| formula | space group | theory | computed band gap [eV] |
|---|---|---|---|
| LaNbB4 | P6/mmm, No. 191 | TM | 0.00 |